Computed values

Crystal	Space group	Functional	Result
BiPtAlO6	P-31c	r²SCAN	Al–O nearest-neighbor distance 1.89 angstrom; Pt–O nearest-neighbor distance 1.99 angstrom; Bi–O nearest-neighbor distance 2.16 angstrom
tetragonal Ti₄Ni₅Zn	P4/mmm	r²SCAN	Ni–Zn nearest-neighbor distance 2.53 angstrom; Ti–Ni nearest-neighbor distance 2.54 angstrom
hexagonal Nb₃AuC₂	P6₃/mmc	r²SCAN	Nb–C nearest-neighbor distance 2.14 angstrom; Nb–Au nearest-neighbor distance 2.91 angstrom
rhombohedral TiW₇	R3̄m	r²SCAN	minimum W–W interatomic distance 2.71 angstrom; Ti–W nearest-neighbor distance 2.74 angstrom
monoclinic K₃BiPu₂O₉	Cm	r²SCAN	Pu–O nearest-neighbor distance 1.86 angstrom; Bi–O nearest-neighbor distance 2.09 angstrom; K–O nearest-neighbor distance 2.88 angstrom
monoclinic Ba₂GaGeP	P2₁/m	r2SCAN+rVV10	Ga–P nearest-neighbor distance 2.29 angstrom; Ga–Ge nearest-neighbor distance 2.55 angstrom; Ba–P nearest-neighbor distance 3.07 angstrom
orthorhombic Ag₃ZnAl₄	Immm	r²SCAN	Ag–Zn nearest-neighbor distance 2.62 angstrom; Ag–Al nearest-neighbor distance 2.69 angstrom
tetragonal Au₂Zn	I4/mmm	r²SCAN	Au–Zn nearest-neighbor distance 2.70 angstrom
monoclinic Pd₈Cu₂Si	C2/m	r²SCAN	Pd–Si nearest-neighbor distance 2.31 angstrom; Pd–Cu nearest-neighbor distance 2.55 angstrom
monoclinic TlAc₂PuO₈	P2/m	r²SCAN	Pu–O nearest-neighbor distance 1.95 angstrom; Tl–O nearest-neighbor distance 1.97 angstrom; Ac–O nearest-neighbor distance 2.51 angstrom
BaLaAg4	Pmmm	r²SCAN	minimum Ag–Ag interatomic distance 2.71 angstrom; La–Ag nearest-neighbor distance 3.38 angstrom; Ba–Ag nearest-neighbor distance 3.45 angstrom
double perovskite Cs₂BiCuCl₆	-	r2SCAN+rVV10	Cu–Cl nearest-neighbor distance 2.49 angstrom; Bi–Cl nearest-neighbor distance 2.72 angstrom; Cs–Cl nearest-neighbor distance 3.68 angstrom
MnMoF6	R-3	r2SCAN+U	Mo–F nearest-neighbor distance 1.97 angstrom; Mn–F nearest-neighbor distance 2.11 angstrom
tetragonal Ca₃Mg₂V₃O₁₂	I4₁/acd	r2SCAN+U	V–O nearest-neighbor distance 1.71 angstrom; Mg–O nearest-neighbor distance 2.06 angstrom; Ca–O nearest-neighbor distance 2.37 angstrom
tetragonal Ti₃VRu₂	P4/mmm	r²SCAN	Ti–Ru nearest-neighbor distance 2.65 angstrom; Ti–V nearest-neighbor distance 2.73 angstrom
monoclinic Tl₃UNp₂S₆	C2/m	r2SCAN+rVV10	U–S nearest-neighbor distance 2.80 angstrom; Np–S nearest-neighbor distance 2.81 angstrom; Tl–S nearest-neighbor distance 3.23 angstrom